1. amorphous In-Ga-Zn oxide (In:Ga:Zn = 1:1:2), O atom (bonded to 2 Ga and 2 Zn; 3.44 Å from the defect) at interstitial H (charge -1; as a hydroxyl; nearest metals Zn at 2.3 Å, Zn at 2.3 Å, Ga at 2.5 Å, Ga at 2.8 Å and In at 3.0 Å): r²SCAN (remark: not checked against measurements; a learned potential made the glass; metals trap two of the electrons, and in HSE06 such forms are almost never as stable as charge +1; without the cell's charged background, about 0.2 eV higher per unit of positive charge; with the core hole its sign may differ) O 1s XPS binding energy shift (initial-state approximation) referenced to the mean of all O sites in the defect-free film -0.32 eV, defect-induced initial-state shift in the O 1s binding energy of the same atom -0.35 eV
2. amorphous indium gallium zinc oxide with an atomic ratio of In:Ga:Zn = 10:1:1, In atom (bonded to 6 O; 3.84 Å from the defect) at interstitial H (charge +1; as a hydroxyl; nearest metals In at 2.6 Å, In at 2.7 Å, In at 2.7 Å, Ga at 2.9 Å and In at 3.0 Å): r²SCAN (remark: not checked against measurements; a learned potential made the glass; without the cell's charged background, about 0.2 eV higher per unit of positive charge; with the core hole its sign may differ) In 1s XPS binding energy shift (initial-state approximation) referenced to the mean of all In sites in the defect-free film 0.10 eV, defect-induced initial-state shift in the In 1s binding energy of the same atom -0.01 eV
3. Ti(C$_6$H$_5$O$_7$)(OH)$_2$(H$_2$O)⁻ (aq), distorted octahedral, singlet, ligand bound by 1 alcohol O and 2 carboxyl O, protonated at carboxyl O; ligand, in any protonation state: citrate: B3LYP-D4/C-PCM with no outer waters internuclear distance between the most positively charged H and the O bonded to it 0.971 Å, vibrational zero-point energy 441.8 kJ/mol, coordination number of Ti 6
4. gas-phase reaction Ti(CF3)(OMe)3 → Ti(CF3)(OMe)2 + OMe: a collision-limit estimate on ωB97M-V//PBE0-D3(BJ) (remark: not checked against measurements; unsure, as CCSD(T) disagrees; a species has a lower, rearranged form) log10(k∞,max/s⁻¹) at 200 °C -22.8, log10(k∞,max/s⁻¹) at 300 °C -15.4, log10(k∞,max/s⁻¹) at 400 °C -10.1
5. atomic iodine adsorbed as a layer on Al-terminated Al$_3$Ta(110), 1.4 nm² cell: r²SCAN+rVV10//rev-vdW-DF2 (remark: not checked against measurements) E$_f$ per adsorbate at 0.7 nm⁻² (average, referenced to I2(g)) -1.86 eV, E$_f$ per adsorbate at 1.4 nm⁻² (average, referenced to I2(g)) -1.83 eV, E$_f$ per adsorbate at 2.9 nm⁻² (average, referenced to I2(g)) -1.79 eV, E$_f$ per adsorbate at 4.3 nm⁻² (average, referenced to I2(g)) -1.73 eV, E$_f$ per adsorbate at 5.0 nm⁻² (average, referenced to I2(g)) -1.64 eV, E$_f$ per adsorbate at 5.7 nm⁻² (average, referenced to I2(g)) -1.57 eV
6. orthorhombic PRhZr [Pnma], r2SCAN structure, axes b < a < c: r²SCAN + SOC + Boltzmann transport with a constant mean free path (remark: the same calculation in r2SCAN missed its lab check; its Fermi surface is small, so slight doping could change this greatly; the mean Hall coefficient's sign depends on the scattering that is assumed) 295 K ordinary Hall coeff. (low field, B along a, − for electrons, + for holes) 16.1 ×10⁻¹⁰ m³/C, normal Hall coefficient at 295 K (low field along b, negative for n-type conduction) 14.8 ×10⁻¹⁰ m³/C, low-field ordinary Hall coefficient R$_H$ at 295 K for B ∥ c 110 ×10⁻¹⁰ m³/C, direction-averaged initial slope dρ_H/dB of the ordinary Hall resistivity at 295 K (negative if electron-like) 47.0 ×10⁻¹⁰ m³/C
7. chlorine substituting for oxygen in amorphous indium gallium zinc oxide (In:Ga:Zn = 4:2:3), at an O site originally bonded to In at 2.07 Å, In at 2.10 Å, In at 2.17 Å, Fermi level at the conduction band minimum, against ½Cl2 and ½O2: HSE06 (remark: a learned potential made the glass; not checked against measurements; one site in one model; the ion has left its site, so it's more like an interstitial near a neutral vacancy) charged-state formation energy (q = -1) 2.59 eV
8. alpha-quartz silica, Hf–vacancy defect pair ($\mathrm{Hf_{Si}}$–$\mathrm{Vac_{Si}}$), charge 0, atom: Hf with 6 O at 1.89 to 2.77 Å, part of the defect: r²SCAN ΔSCF (remark: such values missed their lab check, which had only other elements; the frozen core may make Hf's shifts 10 to 20% too large) Hf 4f binding energy minus that of hafnium substituting for silicon in charge state 0 0.45 eV, initial-state Hf 4f binding-energy shift with respect to the Hf_Si defect with charge 0 0.60 eV, final-state screening term in ΔE$_B$(Hf 4f) relative to Hf_Si(q = 0) -0.15 eV
9. added Cs atom in a-InGaZnO$_4$, Fermi level at mid-gap: HSE06 on r²SCAN geometries (remark: not checked against measurements; a learned potential made the glass) charge state with the lowest formation energy 1 e
10. 1L-NbOCl$_2$ in the NbOI$_2$-type phase, at +2% strain along the metal-oxygen chain axis with the other axis held, relaxed from a polar start: PBEsol with spin-orbit coupling (remark: not checked against measurements) VBM at S relative to the vacuum level above -5.893 eV, conduction band minimum at Y relative to the top vacuum level -4.955 eV
11. monoclinic IGZO (InGaZnO$_4$) [P2/m], Li–H defect pair ($\mathrm{Li_{Zn}}$–$\mathrm{H_{i}}$), Ga and Zn ordered in rows, charge +1, spin 1/2, about C1 symmetry, nucleus: Zn with 4 O at 1.93 to 1.98 Å, 2.53 Å from the atom with the most spin: r²SCAN on HSE06 geometries (remark: the isotropic part lacks core polarization) isotropic hyperfine coupling constant of ⁶⁷Zn -16.8 MHz, ⁶⁷Zn dipolar hyperfine coupling T (A∥ = a$_{iso}$ + 2T) 3.19 MHz
12. amorphous In-Ga-Zn oxide (In:Ga:Zn = 1:3:2), O atom (bonded to 1 In, 1 Ga and 1 Zn; 2.50 Å from the defect) at interstitial H (charge -1; as H on metal; nearest metals In at 1.8 Å, Zn at 2.0 Å, In at 2.8 Å, Ga at 2.9 Å and Zn at 3.2 Å): r²SCAN (remark: such values missed their lab check; a learned potential made the glass; usually not the lowest form at this charge) NQCC C_Q for ¹⁷O 5.56 MHz, asymmetry η$_Q$ of the quadrupole coupling tensor 0.60
13. (2×1)-reconstructed Si(100) surface with each dimer atom capped by a single Br, band of the Si-Br stretch of Br bonded to Si (mixed with the motion of the slab's own bonds; 8 modes per cell), 1.2 nm² cell: rev-vdW-DF2 (remark: not checked against measurements; less sure, as it couples to atoms that were held) IR intensity per cell with the field normal to the surface 45 km/mol
14. Ge(111), with one H on each top Ge atom, etch step (*Ge)3GeH + HF(g) + H2O(g) → (*Ge)3GeF + H2(g) + H2O(g) (HF replacing H, with H2O as the proton's relay), 1.25 nm² cell: rev-vdW-DF2//r²SCAN+rVV10 (remark: not checked against measurements) simultaneous adsorption energy of both reactant molecules (below zero when bound) -0.64 eV, reaction energy from separated reactants to separated products -0.42 eV, relative energy of the adsorbed product state (separated reactants = 0) -0.77 eV, energy required to desorb both gaseous products 0.35 eV
15. clean anatase TiO$_2$(101) surface, ordered monolayer of the carboxylic acid C19H38O2 (R-COOH → RCOO* + H*, R = octadecyl, H* on a surface anion), 3.45 molecules per nm², 2 per cell: optB88-vdW on rev-vdW-DF2 geometries (remark: not checked against measurements) ΔE$_{rxn}$ per molecule (vs uncoated surface + gas, negative if favourable) -3.45 eV
16. unsupported MgO(110) film (NaCl structure, Fm-3m, 12 cation layers), bare: one-shot HSE06 on r²SCAN+rVV10 orbitals and geometries (remark: not checked against measurements; the k-mesh can miss a band edge) ionisation potential averaged over the two faces 5.70 eV, electron affinity averaged over both surfaces 2.10 eV, calculated band gap (counting any surface states) 3.60 eV
17. HCOOH adsorbed on the clean Mo(110) surface, coverage 0.89 per nm², intact: r²SCAN+rVV10 in VASP (remark: this method missed its lab check) E$_{ads}$ (negative for stable adsorption) -1.95 eV
18. isolated neutral H–F diatomic system, lowest electronic state found, classical scattering by the repulsive part of the potential, by centre-of-mass energy: scalar-relativistic Hartree-Fock (remark: not checked against measurements) transport cross-section σ$_{tr}$ at E = 100 eV 0.367 Å², transport cross-section σ$_{tr}$ at E = 300 eV 0.157 Å², transport cross-section σ$_{tr}$ at E = 1000 eV 0.0425 Å²
19. the reaction H2* → 2 H* on Ru(0001): RPBE//rev-vdW-DF2 (remark: not checked against measurements) surface reaction energy ΔE, each adsorbate in its own cell -0.66 eV
20. gaseous Sn(hmds), name: (bis(trimethylsilyl)amido)tin: ωB97M-V//ωB97X-D3(BJ) E(cation, optimized) − E(cation, neutral geometry) -0.37 eV, ΔE for anion relaxation from the neutral equilibrium structure -0.28 eV
21. gas-phase dissociative ionization e⁻ + PH2(iPr) → PH2⁺ + iPr + 2 e⁻: PBE0-D3(BJ)//ωB97X-D3(BJ) (remark: not checked against measurements) 0 K thermochemical threshold energy 12.69 eV
22. aqueous cleavage of the Si-Si bond of SiH-Si at a corner of a ten-atom cage cut from silicon and capped with H, as on a (111) face (a cluster model of silicon) by HF, 3 further explicit waters, etchant at 1 mol/L, an alternative to the lowest path found, direct path with no adduct: PBE0-D3(BJ)/SMD//B3LYP-D4 (remark: this method missed its lab check) overall free-energy barrier ΔG‡ (25 °C, largest climb from the reactants or any earlier minimum) 138.5 kJ/mol
23. amorphous form of In$_2$O$_3$, O atom (bonded to 4 In; 3.03 Å from the defect) at interstitial H (charge -1; as H on metal; nearest metals In at 1.8 Å, In at 2.3 Å, In at 2.5 Å, In at 2.5 Å and In at 3.2 Å): r²SCAN (remark: such values missed their lab check; a learned potential made the glass; usually not the lowest form at this charge) NQCC C_Q for ¹⁷O 1.57 MHz, asymmetry η$_Q$ of the quadrupole coupling tensor 0.49
24. monoclinic hafnium oxide [P2$_1$/c], F–H defect pair ($\mathrm{F_{O}}$–$\mathrm{H_{i}}$), on the O site with 4 Hf neighbours at a mean 2.20 Å, net spin 1 μB at charge -1 and 0 μB at charge -2, in a metastable form at charge -1: r²SCAN (remark: it has rearranged away from the named sites; one charge is never the lowest (negative U); such values missed their lab check) E(q = -1, R$_{eq}$ of q = -2) − E(q = -1, R$_{eq}$ of q = -1) 0.85 eV, Huang–Rhys factor in charge state -1, starting from the geometry of charge state -2 27, accepting-mode phonon energy ħΩ for charge state -1, along the -1/-2 configuration coordinate 24 meV, accepting-mode phonon energy ħΩ for charge state -2, along the -1/-2 configuration coordinate 25 meV
25. V(OH) + O⁻ channel of DEA to gaseous VO(OH): r²SCAN-D4//ωB97X-D3(BJ) (remark: not checked against measurements) 0 K thermochemical threshold energy 4.93 eV
26. the gas-phase reaction CHI3 → CHI2 + I: a collision-limit estimate on ωB97M-V//PBE0-D3(BJ) (remark: not checked against measurements) log10(k∞,max/s⁻¹) at 200 °C -2.3, log10(k∞,max/s⁻¹) at 300 °C 1.1, log10(k∞,max/s⁻¹) at 400 °C 3.5
27. MoCl(CO)$_2$ + Cl⁻ channel of DEA to gaseous MoCl$_2$(CO)$_2$: B2GP-PLYP-D3(BJ)//ωB97X-D3(BJ) (remark: not checked against measurements; a ground state's spin is unsure) 0 K thermochemical threshold energy 0.56 eV
28. zinc blende GaN co-doped with 8.33% Mg and 4.17% Nb on the cation sites, stress-free, one quasi-random Ga42Mg4Nb2N48 cell: HSE06 on r²SCAN+rVV10 geometries (remark: not checked against measurements) total energy relative to the wurtzite structure 60.6 meV per formula unit
29. dmbd adsorbed on Ru/Si-terminated CsCl-type RuSi(110), dmbd: 2,3-dimethylbutadiene: detailed balance with unit sticking on r²SCAN+rVV10//rev-vdW-DF2 (remark: the same calculation in rev-vdW-DF2 missed its lab check on binding energies) log10 of the desorption rate constant in s⁻¹ at 200 °C 2.1, log10 of the desorption rate constant in s⁻¹ at 300 °C 5.0, log10 of the desorption rate constant in s⁻¹ at 400 °C 7.0
30. cubic aluminum (Al) [Fm$\bar{3}$m], substitutional W on the Al site at the 1/2⟨110⟩ edge dislocation, Burgers vector 1/2⟨110⟩, line along ⟨112⟩, glide plane (111), one defect per 9.8 Å of line: PBEsol nearest-neighbor distance of W at the dislocation core 2.69 Å, net charge of W at the dislocation core from Löwdin population analysis 0.04 e, lowest-energy site to core center distance 4.7 Å, excess Voronoi volume of its most stable site in the clean dislocation core -2.4 %
31. O vacancy plus added NH near the interface between amorphous Al$_2$O$_3$ and the amorphous InGaZnO$_4$ beneath it, 0.4 Å into the amorphous Al2O3 from interface 2: TASK (remark: one site in one model; a metastable level in HSE06; the passivant doesn't stay bonded at the defect; includes a wider rearrangement of the stack; an unsure charge correction; the same calculation in HSE06 missed its lab check) defect level (+3/+2) above E$_V$ of a-InGaZnO$_4$ 1.45 eV
32. bond cleavage in Ta(NH$_2$)Br$_4$* yielding Ta(NH$_2$)Br$_3$* + Br* on ε-TaN(10$\bar{1}$1) terminated by N atoms: harmonic transition-state theory on RPBE//rev-vdW-DF2 (remark: no saddle, as the path falls straight to the products; a reactant or product has no intact minimum) 300 °C reverse rate constant per site at unit coverages, log10(k/s⁻¹) -2.7